Relaxed structures from a DFT study of Si on Ga's site at the Ga core of the Lomer edge dislocation in GaP (F-43m)

They can include metastable forms and reference structures, such as a clean host or a free molecule. Learned potentials proposed many of the starting structures, and made any amorphous part.

The defect in the dipole's cell (Ga279P280Si, charge -1), relaxed in r2SCAN:
560
Lattice="19.1433 -19.3605 -1.9294 19.1434 19.3605 1.9258 0 0 15.4207" pbc="T T T"
Ga 19.161 -17.295 -0.003
P 21.182 -15.918 -0.003
P 17.376 -15.841 -0.002
Ga 19.669 -11.761 -0.002
Ga 23.497 -11.811 -0.003
Ga 15.912 -11.67 -0.003
Ga 12.147 -11.517 -0.001
P 25.493 -10.471 -0.003
P 21.604 -10.382 -0.002
P 10.207 -10.26 -0.002
P 14.075 -10.26 -0.003
P 17.824 -10.333 -0.002
Ga 8.279 -6.406 0.021
Ga 12.136 -6.406 0.02
Ga 15.891 -6.314 -0.003
Ga 19.609 -6.218 -0.001
Ga 23.47 -6.206 -0.002
Ga 27.392 -6.151 -0.003
Ga 31.31 -6.151 -0.003
P 6.446 -5.024 -0.007
P 13.969 -5.024 -0.008
P 17.666 -4.837 -0.002
P 21.482 -4.825 -0.002
P 25.372 -4.777 -0.002
P 33.33 -4.776 -0.004
P 29.352 -4.703 -0.003
Ga 8.999 -1.19 -0.019
Ga 11.415 -1.188 -0.02
Ga 5.313 -0.788 -0.005
Ga 15.103 -0.788 -0.006
Ga 1.456 -0.708 -0.001
Ga 18.96 -0.708 -0.003
Ga 22.851 -0.665 -0.002
Ga 35.851 -0.664 -0.004
Ga 26.779 -0.586 -0.003
Ga 31.92 -0.585 -0.003
P 10.207 -5.12 0.063
P 18.779 -18.642 1.925
Ga 21.396 -14.552 1.925
Ga 17.597 -14.491 1.926
P 23.408 -13.208 1.925
P 19.554 -13.123 1.926
P 15.836 -12.989 1.926
Ga 10.207 -8.978 1.927
Ga 14.08 -8.976 1.926
Ga 17.836 -8.997 1.926
Ga 21.614 -8.993 1.926
Ga 25.49 -9.039 1.925
P 8.271 -7.714 1.927
P 12.143 -7.714 1.926
P 15.953 -7.626 1.926
P 19.699 -7.588 1.926
P 23.543 -7.613 1.925
P 27.414 -7.587 1.925
Si 10.207 -3.861 1.926
Ga 6.565 -3.743 1.927
Ga 13.85 -3.742 1.927
Ga 17.466 -3.481 1.926
Ga 21.299 -3.448 1.925
Ga 25.247 -3.372 1.926
Ga 33.455 -3.371 1.923
Ga 29.35 -3.255 1.923
P 8.49 -2.483 1.926
P 11.924 -2.482 1.927
P 4.939 -2.127 1.927
P 15.476 -2.127 1.926
P 19.283 -2.061 1.925
P 23.156 -2.032 1.926
P 35.546 -2.031 1.923
P 27.167 -1.927 1.924
P 31.534 -1.928 1.924
Ga 7.865 1.839 1.927
Ga 12.552 1.839 1.927
Ga 3.882 2.017 1.928
Ga 16.534 2.017 1.925
Ga 20.398 2.065 1.926
Ga 24.154 2.128 1.925
Ga 34.545 2.128 1.924
Ga 27.698 2.557 1.927
Ga 31.001 2.556 1.923
P 10.208 2.981 1.927
P 5.992 3.327 1.927
P 14.424 3.327 1.926
P 18.377 3.443 1.926
P 22.181 3.521 1.925
P 25.756 3.769 1.925
P 32.943 3.768 1.924
P 29.35 4.109 1.924
Ga 8.271 7.409 1.927
Ga 12.144 7.41 1.926
Ga 16.062 7.549 1.926
Ga 19.888 7.6 1.925
Ga 23.645 7.691 1.924
Ga 27.41 7.844 1.925
P 10.208 8.869 1.927
P 14.066 8.89 1.927
P 17.953 8.979 1.925
P 21.733 9.028 1.925
P 25.482 9.1 1.924
Ga 23.667 13.046 1.924
Ga 19.949 13.143 1.926
Ga 16.089 13.155 1.926
P 18.077 14.536 1.926
P 21.892 14.524 1.925
Ga 8.28 -6.406 3.833
Ga 12.135 -6.406 3.832
P 10.207 -5.119 3.79
P 7.426 0.503 3.844
P 12.991 0.503 3.843
Ga 19.161 -17.295 3.853
P 21.183 -15.919 3.852
P 17.376 -15.841 3.854
Ga 19.669 -11.761 3.854
Ga 23.497 -11.812 3.853
Ga 15.912 -11.67 3.855
Ga 12.147 -11.517 3.854
P 25.493 -10.472 3.852
P 21.604 -10.382 3.853
P 10.207 -10.26 3.855
P 14.075 -10.261 3.855
P 17.824 -10.333 3.854
Ga 15.892 -6.315 3.855
Ga 19.61 -6.218 3.853
Ga 23.47 -6.206 3.853
Ga 27.393 -6.149 3.853
Ga 31.31 -6.149 3.852
P 6.445 -5.025 3.861
P 13.969 -5.025 3.861
P 17.667 -4.837 3.853
P 21.482 -4.825 3.853
P 25.372 -4.776 3.854
P 33.33 -4.775 3.851
P 29.351 -4.699 3.853
Ga 8.999 -1.19 3.872
Ga 11.414 -1.188 3.873
Ga 5.314 -0.788 3.859
Ga 15.102 -0.787 3.858
Ga 1.456 -0.708 3.856
Ga 18.96 -0.708 3.854
Ga 22.851 -0.665 3.854
Ga 35.852 -0.664 3.851
Ga 26.778 -0.587 3.852
Ga 31.921 -0.586 3.852
P 3.516 0.669 3.854
P 16.9 0.669 3.852
P 20.781 0.718 3.853
P 24.652 0.81 3.852
P 34.05 0.809 3.852
P 28.232 1.284 3.854
P 30.467 1.284 3.851
Ga 10.208 4.451 3.856
Ga 6.154 4.712 3.855
Ga 14.261 4.712 3.854
Ga 18.163 4.809 3.854
Ga 21.96 4.87 3.853
Ga 25.656 5.086 3.853
Ga 33.044 5.085 3.852
Ga 29.35 5.35 3.852
P 8.249 5.961 3.854
P 12.166 5.961 3.854
P 16.151 6.152 3.854
P 20.003 6.239 3.853
P 23.721 6.372 3.853
P 27.419 6.566 3.852
P 31.282 6.566 3.852
Ga 10.208 10.316 3.854
Ga 14.069 10.322 3.855
Ga 17.944 10.368 3.853
Ga 21.722 10.364 3.853
Ga 25.478 10.385 3.853
P 16.015 11.749 3.854
P 23.605 11.735 3.853
P 12.145 11.773 3.855
P 19.859 11.773 3.853
Ga 18.26 15.913 3.854
Ga 22.093 15.88 3.853
P 20.276 17.3 3.853
P 18.777 -18.641 5.781
Ga 21.396 -14.552 5.78
Ga 17.598 -14.491 5.782
P 23.409 -13.21 5.778
P 19.555 -13.123 5.781
P 15.836 -12.99 5.782
Ga 10.207 -8.967 5.778
Ga 14.063 -8.956 5.773
Ga 17.833 -8.995 5.781
Ga 21.613 -8.993 5.781
Ga 25.49 -9.039 5.78
P 8.286 -7.684 5.769
P 12.129 -7.684 5.769
P 15.951 -7.624 5.783
P 19.697 -7.588 5.781
P 23.542 -7.613 5.78
P 27.414 -7.587 5.78
Ga 10.207 -3.86 5.78
Ga 6.56 -3.713 5.789
Ga 13.854 -3.712 5.788
Ga 17.484 -3.479 5.783
Ga 21.307 -3.448 5.781
Ga 25.25 -3.372 5.781
Ga 33.452 -3.371 5.779
Ga 29.35 -3.255 5.782
P 8.441 -2.43 5.786
P 11.973 -2.429 5.787
P 4.907 -2.126 5.784
P 15.508 -2.126 5.783
P 19.298 -2.06 5.781
P 23.162 -2.032 5.782
P 35.54 -2.031 5.779
P 27.17 -1.927 5.78
P 31.532 -1.927 5.78
Ga 7.866 1.826 5.781
Ga 12.551 1.826 5.781
Ga 3.883 2.015 5.783
Ga 16.533 2.015 5.781
Ga 20.398 2.064 5.781
Ga 24.155 2.128 5.78
Ga 34.545 2.128 5.78
Ga 27.698 2.557 5.781
Ga 31.001 2.556 5.778
P 10.208 2.976 5.78
P 5.995 3.321 5.778
P 14.421 3.321 5.777
P 18.376 3.442 5.781
P 22.181 3.521 5.781
P 25.756 3.769 5.781
P 32.943 3.768 5.78
P 29.35 4.109 5.78
Ga 8.271 7.409 5.782
Ga 12.145 7.409 5.782
Ga 16.062 7.548 5.782
Ga 19.888 7.6 5.781
Ga 23.645 7.691 5.782
Ga 27.411 7.843 5.78
P 10.208 8.868 5.782
P 14.067 8.889 5.782
P 17.953 8.979 5.781
P 21.733 9.028 5.781
P 25.482 9.1 5.782
Ga 23.666 13.046 5.782
Ga 19.949 13.142 5.78
Ga 16.089 13.155 5.781
P 18.077 14.536 5.781
P 21.892 14.524 5.781
Ga 19.159 -17.294 7.709
P 21.181 -15.918 7.708
P 17.374 -15.839 7.71
Ga 19.668 -11.761 7.709
Ga 23.498 -11.814 7.707
Ga 15.906 -11.662 7.706
Ga 12.145 -11.51 7.708
P 25.493 -10.472 7.707
P 21.605 -10.384 7.708
P 10.207 -10.251 7.707
P 17.823 -10.332 7.709
P 14.07 -10.249 7.703
Ga 8.29 -6.41 7.709
Ga 12.125 -6.409 7.709
Ga 15.884 -6.307 7.71
Ga 19.61 -6.218 7.709
Ga 23.471 -6.206 7.708
Ga 27.393 -6.151 7.708
Ga 31.31 -6.151 7.707
P 10.207 -5.16 7.697
P 6.453 -5.024 7.712
P 13.962 -5.023 7.711
P 17.668 -4.838 7.709
P 21.484 -4.826 7.708
P 25.373 -4.777 7.709
P 33.329 -4.776 7.706
P 29.352 -4.703 7.707
Ga 8.996 -1.186 7.715
Ga 11.418 -1.184 7.716
Ga 5.314 -0.786 7.712
Ga 15.102 -0.786 7.711
Ga 1.454 -0.707 7.711
Ga 18.962 -0.708 7.709
Ga 22.853 -0.665 7.709
Ga 35.85 -0.664 7.707
Ga 26.78 -0.586 7.708
Ga 31.919 -0.585 7.708
P 7.423 0.512 7.71
P 12.993 0.512 7.709
P 3.513 0.67 7.711
P 16.903 0.67 7.708
P 20.783 0.719 7.71
P 24.654 0.809 7.708
P 34.048 0.809 7.708
P 28.232 1.286 7.71
P 30.467 1.286 7.706
Ga 10.208 4.447 7.71
Ga 6.156 4.708 7.708
Ga 14.26 4.708 7.707
Ga 18.162 4.808 7.709
Ga 21.959 4.871 7.709
Ga 25.656 5.087 7.708
Ga 33.044 5.086 7.707
Ga 29.35 5.351 7.708
P 8.25 5.959 7.709
P 12.166 5.96 7.708
P 16.15 6.15 7.708
P 20.002 6.239 7.708
P 23.721 6.372 7.709
P 27.419 6.568 7.709
P 31.281 6.567 7.708
Ga 10.208 10.316 7.709
Ga 14.069 10.321 7.709
Ga 17.945 10.368 7.708
Ga 21.725 10.366 7.709
Ga 25.495 10.405 7.7
P 16.016 11.748 7.709
P 23.607 11.737 7.71
P 12.145 11.773 7.709
P 19.86 11.773 7.708
Ga 18.252 15.913 7.709
Ga 22.075 15.881 7.71
P 20.261 17.301 7.709
P 18.777 -18.641 9.635
Ga 21.395 -14.552 9.636
Ga 17.593 -14.486 9.637
P 23.408 -13.21 9.636
P 19.553 -13.122 9.637
P 15.832 -12.982 9.636
Ga 10.207 -8.964 9.637
Ga 14.07 -8.964 9.637
Ga 17.833 -8.993 9.636
Ga 21.614 -8.993 9.636
Ga 25.49 -9.039 9.635
P 8.275 -7.699 9.637
P 12.14 -7.699 9.637
P 15.951 -7.623 9.636
P 19.699 -7.589 9.636
P 23.543 -7.614 9.635
P 27.414 -7.587 9.635
Ga 10.207 -3.878 9.636
Ga 6.566 -3.712 9.637
Ga 13.848 -3.71 9.637
Ga 17.482 -3.478 9.636
Ga 21.307 -3.448 9.635
Ga 25.25 -3.372 9.636
Ga 33.451 -3.371 9.634
Ga 29.35 -3.255 9.633
P 8.448 -2.432 9.637
P 11.966 -2.431 9.637
P 4.909 -2.127 9.637
P 15.506 -2.127 9.636
P 19.298 -2.06 9.636
P 23.163 -2.032 9.637
P 35.54 -2.031 9.634
P 27.17 -1.928 9.635
P 31.531 -1.928 9.635
Ga 7.861 1.834 9.637
Ga 12.556 1.834 9.637
Ga 3.881 2.017 9.638
Ga 16.535 2.017 9.636
Ga 20.4 2.066 9.637
Ga 24.156 2.129 9.636
Ga 34.544 2.129 9.636
Ga 27.698 2.558 9.638
Ga 31.001 2.557 9.634
P 10.208 2.977 9.637
P 5.991 3.326 9.637
P 14.425 3.326 9.636
P 18.378 3.443 9.637
P 22.183 3.522 9.637
P 25.757 3.771 9.637
P 32.942 3.77 9.636
P 29.35 4.11 9.636
Ga 8.271 7.407 9.637
Ga 12.145 7.407 9.637
Ga 16.061 7.546 9.637
Ga 19.889 7.601 9.636
Ga 23.651 7.699 9.633
Ga 27.412 7.85 9.634
P 10.208 8.867 9.637
P 14.066 8.888 9.637
P 17.953 8.978 9.636
P 21.734 9.029 9.636
P 25.488 9.112 9.63
Ga 19.949 13.142 9.636
Ga 23.674 13.053 9.637
Ga 16.088 13.155 9.637
P 18.075 14.535 9.636
P 21.89 14.522 9.636
Ga 19.16 -17.295 11.562
P 21.183 -15.919 11.563
P 17.375 -15.84 11.563
Ga 19.668 -11.76 11.564
Ga 23.496 -11.811 11.563
Ga 15.906 -11.662 11.566
Ga 12.145 -11.51 11.566
P 25.492 -10.472 11.562
P 21.603 -10.382 11.564
P 17.823 -10.332 11.563
P 10.207 -10.25 11.566
P 14.07 -10.249 11.57
Ga 8.291 -6.409 11.565
Ga 12.124 -6.409 11.564
Ga 15.884 -6.308 11.563
Ga 19.61 -6.218 11.563
Ga 23.471 -6.206 11.563
Ga 27.393 -6.149 11.563
Ga 31.309 -6.149 11.562
P 10.207 -5.159 11.577
P 6.453 -5.024 11.563
P 13.962 -5.024 11.562
P 17.668 -4.838 11.563
P 21.484 -4.826 11.563
P 25.372 -4.777 11.564
P 33.33 -4.776 11.561
P 29.351 -4.699 11.563
Ga 8.996 -1.186 11.558
Ga 11.418 -1.184 11.559
Ga 5.314 -0.786 11.563
Ga 15.102 -0.786 11.562
Ga 1.454 -0.708 11.565
Ga 18.962 -0.708 11.563
Ga 22.853 -0.665 11.564
Ga 35.85 -0.664 11.561
Ga 26.779 -0.587 11.563
Ga 31.92 -0.586 11.563
P 7.423 0.512 11.564
P 12.993 0.511 11.564
P 3.513 0.67 11.565
P 16.903 0.67 11.563
P 20.783 0.718 11.564
P 24.654 0.81 11.563
P 34.048 0.809 11.563
P 28.232 1.285 11.564
P 30.467 1.284 11.561
Ga 10.208 4.447 11.564
Ga 6.155 4.708 11.567
Ga 14.261 4.709 11.566
Ga 18.164 4.808 11.565
Ga 21.964 4.875 11.563
Ga 25.658 5.09 11.563
Ga 33.042 5.09 11.562
Ga 29.35 5.355 11.563
P 8.249 5.959 11.566
P 12.166 5.96 11.565
P 16.151 6.15 11.566
P 20.004 6.239 11.564
P 23.725 6.379 11.564
P 27.42 6.573 11.563
P 31.281 6.573 11.563
Ga 10.208 10.316 11.564
Ga 14.069 10.321 11.565
Ga 17.944 10.368 11.563
Ga 21.725 10.368 11.563
Ga 25.488 10.396 11.563
P 16.015 11.748 11.564
P 23.607 11.737 11.563
P 12.145 11.773 11.565
P 19.859 11.772 11.563
Ga 18.252 15.913 11.564
Ga 22.077 15.882 11.563
P 20.261 17.3 11.564
P 18.779 -18.641 13.49
Ga 21.396 -14.551 13.49
Ga 17.598 -14.49 13.491
P 23.408 -13.208 13.49
P 19.555 -13.122 13.491
P 15.836 -12.989 13.49
Ga 10.207 -8.966 13.496
Ga 14.063 -8.956 13.5
Ga 17.832 -8.995 13.491
Ga 21.613 -8.992 13.491
Ga 25.49 -9.038 13.49
P 8.286 -7.684 13.505
P 12.129 -7.684 13.505
P 15.95 -7.624 13.49
P 19.697 -7.588 13.491
P 23.542 -7.613 13.491
P 27.414 -7.587 13.49
Ga 10.207 -3.86 13.494
Ga 6.56 -3.714 13.485
Ga 13.855 -3.713 13.484
Ga 17.484 -3.48 13.49
Ga 21.307 -3.448 13.49
Ga 25.25 -3.372 13.491
Ga 33.452 -3.371 13.489
Ga 29.35 -3.255 13.492
P 8.441 -2.431 13.488
P 11.973 -2.43 13.488
P 4.907 -2.126 13.491
P 15.508 -2.126 13.49
P 19.298 -2.06 13.491
P 23.162 -2.032 13.492
P 35.54 -2.031 13.489
P 27.17 -1.928 13.49
P 31.532 -1.928 13.49
Ga 7.866 1.826 13.493
Ga 12.551 1.825 13.493
Ga 3.882 2.015 13.493
Ga 16.533 2.015 13.491
Ga 20.399 2.065 13.491
Ga 24.155 2.129 13.49
Ga 34.545 2.129 13.489
Ga 27.698 2.558 13.491
Ga 31.001 2.557 13.488
P 10.208 2.976 13.494
P 5.995 3.321 13.497
P 14.421 3.321 13.496
P 18.376 3.442 13.493
P 22.182 3.522 13.49
P 25.757 3.77 13.49
P 32.943 3.769 13.489
P 29.35 4.11 13.489
Ga 8.271 7.409 13.492
Ga 12.145 7.409 13.492
Ga 16.063 7.549 13.492
Ga 19.89 7.602 13.491
Ga 23.651 7.699 13.494
Ga 27.413 7.85 13.492
P 10.208 8.868 13.492
P 14.067 8.889 13.492
P 17.954 8.979 13.491
P 21.735 9.03 13.491
P 25.488 9.112 13.496
Ga 19.949 13.142 13.491
Ga 23.674 13.053 13.489
Ga 16.088 13.155 13.492
P 18.075 14.535 13.492
P 21.89 14.522 13.49
P 7.426 0.503 15.431
P 12.991 0.503 15.43
P 3.515 0.669 15.422
P 16.9 0.669 15.42
P 20.781 0.719 15.419
P 24.653 0.809 15.418
P 34.049 0.809 15.417
P 28.232 1.286 15.419
P 30.467 1.285 15.416
Ga 10.208 4.451 15.418
Ga 6.154 4.712 15.42
Ga 14.261 4.712 15.419
Ga 18.163 4.809 15.419
Ga 21.959 4.871 15.418
Ga 25.656 5.087 15.418
Ga 33.043 5.086 15.417
Ga 29.35 5.351 15.417
P 8.249 5.961 15.42
P 12.166 5.962 15.419
P 16.151 6.152 15.42
P 20.003 6.24 15.418
P 23.721 6.372 15.418
P 27.419 6.568 15.417
P 31.281 6.567 15.417
Ga 10.208 10.317 15.419
Ga 14.069 10.322 15.42
Ga 17.946 10.369 15.419
Ga 21.725 10.366 15.418
Ga 25.495 10.405 15.426
P 16.016 11.748 15.419
P 23.608 11.737 15.417
P 12.145 11.773 15.419
P 19.861 11.773 15.419
Ga 18.252 15.913 15.419
Ga 22.075 15.881 15.417
P 20.261 17.301 15.419
